## reaction Sc(acac)3* → Sc(CH3C(O)CHC(CH2)O)(acac)2* + H* on Al/Sc-terminated Al3Sc(111) precovered with 3.4 C2H5 per nm², 2.03 nm² cell, acac: acetylacetonate
harmonic transition-state theory on r2SCAN+rVV10//rev-vdW-DF2 results
remark: the same calculation in rev-vdW-DF2 missed its lab check on clean surfaces' barriers; the layer rearranges into a higher form than its reference, and a lower one may exist; may be too fast, as any rise to the separated fragments isn't counted
log10 of the forward rate coefficient in s⁻¹ at 200 °C: 3.5
log10 of the forward rate coefficient in s⁻¹ at 300 °C: 5.3
log10 of the forward rate coefficient in s⁻¹ at 400 °C: 6.6

## antipolar orthorhombic (Pbca) Hf0.5Zr0.5O2 with Sr on 6.25% of the cation sites and compensating vacancies on 3.12% of the O sites, clamped to the polar phase's (001) plane at -2% biaxial strain, in its own lowest orientation, one quasi-random Hf15Zr15Sr2O62 cell
HSE06 on r2SCAN+rVV10 geometries results
remark: not checked against measurements
energy of the highest filled state with respect to the polar Pca2_1 film's, with the anions as the alignment reference: -0.13 eV
conduction-band offset relative to the polar Pca21 film (anion-aligned): 0.15 eV

## the transition state of the gas-phase protolysis Nb(N(CH3)2)5 + CH3CH(CH3)OH → Nb(CH3CH(CH3)O)(N(CH3)2)4 + HN(CH3)2, singlet path
ωB97X-D3(BJ) results
imaginary frequency magnitude: 526 cm⁻¹
Hirshfeld group charge Q of the atoms originating from the first reactant: -0.01 e

## gas-phase protonolysis RuOF4 + CH3CH(CH3)OH → RuO(CH3CH(CH3)O)F3 + HF
ωB97M-V//ωB97X-D3(BJ) results
remark: this method missed its lab check on activation energies
enthalpy barrier at 298 K with respect to the free reactants on the singlet potential energy surface: -16.3 kJ/mol